TlPbCu2F8 (I-4) by r2SCAN meta-GGA -> enthalpy of formation -1.96 eV/atom
CaCr2HfO6 (R3) by r2SCAN+U -> principal EFG component V_zz at the Ca site 4.00 ×10²¹ V/m², η of the EFG at Ca 0.00, Ca quadrupolar coupling magnitude 3.94 MHz, highest pure quadrupole resonance frequency of calcium 0.845 MHz, principal EFG component V_zz at the Hf site 23.4 ×10²¹ V/m², η of the EFG at Hf 0.00
La3Al2Ge4 (C2/m) by r2SCAN meta-GGA -> enthalpy of formation -0.74 eV/atom
MgRu2Sn (P4/mmm), Mössbauer hyperfine parameters of 119Sn by r2SCAN meta-GGA -> chemical isomer shift of tin relative to SnO2 or CaSnO3 1.25 mm/s, quadrupolar splitting for Sn -0.61 mm/s, principal EFG component V_zz at the Sn site 7.40 ×10²¹ V/m², η of the EFG at Sn 0.00
PdPtAl2 (P2_1) by r2SCAN meta-GGA -> density of electronic states at ε_F 0.20 per eV per atom
TiCoIr6 (P4/mmm) by r2SCAN meta-GGA -> shear modulus 178 GPa, elastic modulus 450 GPa, negative ratio of transverse to axial strain 0.27, theoretical density 18.8 g/cm^3, bulk modulus B 319 GPa, universal anisotropy index (5G_V/G_R + K_V/K_R − 6) 0.60
NaYSiO4 (Pnma) by HSE06 hybrid DFT -> calculated lowest direct bandgap 6.24 eV, calculated E_g (with SOC) 6.07 eV
Mg8Pd2In (C2/m) by r2SCAN meta-GGA -> 4d-projected electron count per Pd site in the occupied bands 9.7, occupied Pd 4d band centre relative to E_F -3.54 eV, 5s-projected electron count per In site in the occupied bands 1.7, occupied In 5s band centre relative to E_F -5.63 eV, 5p-projected electron count per In site in the occupied bands 3.8, occupied In 5p band centre relative to E_F -2.29 eV
In2SnS4 (Pnma) by r2SCAN meta-GGA -> NN In–S separation 2.48 angstrom, NN Sn–S separation 2.67 angstrom
BaSrCaSeO6 (F-43m) by r2SCAN meta-GGA -> shear modulus 70.5 GPa, elastic modulus 178 GPa, negative ratio of transverse to axial strain 0.27, theoretical density 5.48 g/cm^3, bulk modulus B 127 GPa, universal anisotropy index (5G_V/G_R + K_V/K_R − 6) 0.20
Cs7Fe4F15 (P2_1/c) by HSE06 hybrid DFT -> calculated lowest direct bandgap 3.43 eV
YHf4N6 (Cmcm) by r2SCAN meta-GGA -> calculated E_g (with SOC) 0.00 eV